We ran a mean-field microkinetic model on optB88-vdW//rev-vdW-DF2 (worse than guessing on published processes) on thermal ALD of Mo on Mo(321) from MoO2I2, then SiH4 (doses: 10 Pa for 2 s then 100 Pa for 10 s, with 5 s purges) (remark: this model missed its lab check; every site acts as a step edge in the model; some by-products' volatility is assumed; saturation is unsure, as dense layers rebuild the surface; no growth of Mo, with solid SiO2 favoured; that may be false, as this functional puts deposition too far uphill) and found that its net growth per cycle of molybdenum at a deposition temperature of 100 °C is 0.00 atoms/nm², its net growth per cycle of molybdenum at a deposition temperature of 200 °C is 0.00 atoms/nm² and its net growth per cycle of molybdenum at a deposition temperature of 400 °C is 0.00 atoms/nm². When thermally activated atomic layer deposition of Mo3Si on the Si termination of Mo3Si(110) by alternating exposure to Mo[N(CH3)2]4 and then SiH3CH3 (doses: 10 Pa for 2 s then 100 Pa for 10 s, with 5 s purges) is calculated with a mean-field microkinetic model on rev-vdW-DF2 (worse than guessing on published processes) (remark: this model missed its lab check; growth from the precursor alone may be false; the model has no sink for the precursor's carbon, so any that stays limits growth; saturation is unsure, as dense layers rebuild the surface; no growth of Mo3Si, with solid C favoured; that may be false, as this functional puts deposition too far uphill; the precursor alone deposits more if its residues can form a compound; not yet steady), the net growth per cycle of molybdenum at a deposition temperature of 100 °C is 0.00 atoms/nm², the net growth per cycle of silicon at a deposition temperature of 100 °C is 0.00 atoms/nm², the net growth per cycle of molybdenum at a deposition temperature of 200 °C is 0.00 atoms/nm² and the net growth per cycle of silicon at a deposition temperature of 200 °C is 0.041 atoms/nm². We ran a mean-field microkinetic model on RPBE//rev-vdW-DF2 (worse than guessing on published processes) on thermal AB-cycle ALD of MoSi2 (A = MoO2Cl2, B = Si3H8) on Si-terminated tetragonal MoSi2(112) (doses: 10 Pa for 2 s then 100 Pa for 10 s, with 5 s purges) (remark: this model missed its lab check; some by-products' volatility is assumed; saturation is unsure, as dense layers rebuild the surface; no growth of MoSi2, with solid SiO2 favoured; that may be false, as this functional puts deposition too far uphill; not yet steady) and found that its net growth per cycle of molybdenum at a deposition temperature of 100 °C is 0.016 atoms/nm², its net growth per cycle of silicon at a deposition temperature of 100 °C is -0.0089 atoms/nm², its net growth per cycle of molybdenum at a deposition temperature of 200 °C is 0.00 atoms/nm² and its net growth per cycle of silicon at a deposition temperature of 200 °C is 0.00 atoms/nm².